First-principles data

Crystal; Space group; Theory; Remark; Result
KBeGaBr4; #11; HSE06; -; "theoretical least direct gap 4.87 eV; theoretical band gap with spin-orbit coupling 4.60 eV"
Na2AcScTe4; #10; r2SCAN shifted to the HSE06 gap with spin–orbit coupling; -; "refractive index at long wavelengths 2.64; electronic permittivity 6.95; refractive index at 589 nm 3.19; birefringence at long wavelengths 0.196; birefringence at 589 nm 0.539; onset of direct absorption at 1 per μm 2.13 eV"
La2Au4GaAl3; #115; r²SCAN; -; bulk modulus 103 GPa
Hf3GeN2; P63/mmc; r²SCAN; -; "states at the Fermi level per eV per atom of its element (Hf 5d) 0.39; states at the Fermi level per eV per atom of its element (Ge 4s) 0.043; states at the Fermi level per eV per atom of its element (Ge 4p) 0.21; states at the Fermi level per eV per atom of its element (N 2p) 0.079"
NdSI; R-3m; r2SCAN+rVV10 shifted to the HSE06 gap; -; "refractive index at long wavelengths 2.25; electronic permittivity 5.05; refractive index at 589 nm 2.35; birefringence at long wavelengths 0.054; birefringence at 589 nm 0.067; Abbe number 16"
RbCoAsF6; P1; r2SCAN+U shifted to the HSE06 gap; -; "refractive index at 589 nm (at 26° from b) 1.49; refractive index at 589 nm (at 28° from c) 1.49; refractive index at 589 nm (at 26° from a) 1.52"
La6SnAs2Se3; #12; r2SCAN+rVV10; metallic, and in good metals electrons carry most of the heat; "bulk over shear modulus 1.75; longitudinal sound speed 4.38 km/s; transverse sound speed 2.49 km/s; mean sound speed 2.77 km/s; Debye temperature 266 K; minimum lattice thermal conductivity 0.54 W/(m K)"
Dy5Tc2O12; #12; HSE06; 4f levels left out; theoretical band gap 1.20 eV
AgAl(SeO4)2; #147; r²SCAN; -; "elastic constant (C11) 108 GPa; elastic constant (C12) 20.3 GPa; elastic constant (C13) 29.7 GPa; elastic constant (C33) 37.5 GPa; elastic constant (C44) 26.4 GPa; elastic constant (C14) 7.3 GPa"
Ti2CuAu; #99; r²SCAN; -; states at Fermi level with spin-orbit coupling 0.53 per eV per atom
Zn2Ga3Al2; #71; r²SCAN; -; energy of formation 0.10 eV/atom
ZrMnSb2; #12; r²SCAN; -; volume 23.7 Å³/atom